An O atom (bonded to 2 In and 1 Zn; 3.12 Å from the defect) at interstitial H (charge -1; as a hydroxyl; nearest metals Zn at 2.4 Å, In at 2.6 Å, In at 3.0 Å, Ga at 3.2 Å and Ga at 3.2 Å) in low-density amorphous structure of InGaZnO4 at 5.24 grams per cubic centimetre was studied in r2SCAN meta-GGA (remark: not checked against measurements; a learned potential made the glass; metals trap two of the electrons, and in HSE06 such forms are almost never as stable as charge +1; includes a lasting rearrangement of the glass; without the cell's charged background, about 0.2 eV higher per unit of positive charge; with the core hole its sign may differ), where its initial-state O 1s binding-energy shift (relative to its element's mean in the defect-free film) equals -0.44 eV and its initial-state O 1s binding-energy shift (relative to the same atom without the defect) equals 0.10 eV.